[r2SCAN] zirconium chromium aluminum carbide (ZrCrAlC) in No. 187: DOS within ~0.2 eV of EF = 0.368 states/eV per atom, near-EF spin polarization = 4.06 %, largest on-site spin moment = 2.109 μB
[rVV10] Zr-Au-Ag compound Zr2AuAg in No. 99, (110) facet, 9.8 Å thick film: DOS within ~0.2 eV of EF = 0.788 states/eV per atom
[PBEsol] calcium palladium silicide (Ca2Pd6Si) in No. 166, (0001) facet, 15.1 Å thick film: DOS within ~0.2 eV of EF = 0.338 states/eV per atom
[r2SCAN] L10 AuCu in P4/mmm: DOS within ~0.2 eV of EF = 0.289 states/eV per atom
[r2SCAN] sodium ruthenium lead oxide (NaRuPb2O6) in No. 14, (001) facet, 12.1 Å thick film: DOS within ~0.2 eV of EF = 0.125 states/eV per atom, near-EF spin polarization = -6.20 %, largest on-site spin moment = 1.197 μB
[r2SCAN] Mo-Ir-Rh compound Mo5Ir4Rh in No. 123, (110) facet, 7.7 Å thick film: DOS within ~0.2 eV of EF = 0.949 states/eV per atom
[r2SCAN+D3(BJ)-ATM] Sr-Pd-In compound SrPd4In6 in No. 121, (100) facet, 10.5 Å thick film: DOS within ~0.2 eV of EF = 0.536 states/eV per atom
[HSE06] Zr-Mn-Rh compound Zr2MnRh, (110)-oriented slab, ~11 Å thick: DOS within ~0.2 eV of EF = 0.504 states/eV per atom, near-EF spin polarization = -16.33 %, largest on-site spin moment = 3.795 μB
[PBEsol] barium palladium copper phosphide (Ba2PdCuP2) in No. 187, (11-20) facet, 4.2 Å thick film: DOS within ~0.2 eV of EF = 0.629 states/eV per atom
[HSE06] Pt-Cu compound PtCu6 in No. 166, (10-11) facet, 10.4 Å thick film: DOS within ~0.2 eV of EF = 0.244 states/eV per atom
[HSE06] iron arsenide (Fe3As) in No. 194, (0001) facet, 6.3 Å thick film: DOS within ~0.2 eV of EF = 0.258 states/eV per atom, near-EF spin polarization = -63.18 %, largest on-site spin moment = 3.228 μB
[r2SCAN] Rh-In compound RhIn2 in No. 140, (101) facet, 4.3 Å thick film (remark: doubtful: the cells may differ in a second way, such as a distortion that only some of them made, so their differences needn't come from the stated change): DOS within ~0.2 eV of EF = 0.444 states/eV per atom
[r2SCAN] Sr-Pd-In-Sn compound Sr2PdIn2Sn4 in No. 139, (101) facet, 22.7 Å thick film: DOS within ~0.2 eV of EF = 0.396 states/eV per atom
[HSEsol] Nb-Ni compound NbNi8, (100)-oriented slab, ~11 Å thick ({110} of the parent cubic lattice): DOS within ~0.2 eV of EF = 0.239 states/eV per atom, near-EF spin polarization = 17.41 %, largest on-site spin moment = 0.938 μB
[AM05] AsLa2Te(110) slab in No. 123, 6.3 Å thick film: DOS within ~0.2 eV of EF = 0.521 states/eV per atom
[HSE06] niobium gallium carbide (Nb2GaC) in No. 166, (11-20) facet, 9.4 Å thick film: DOS within ~0.2 eV of EF = 0.422 states/eV per atom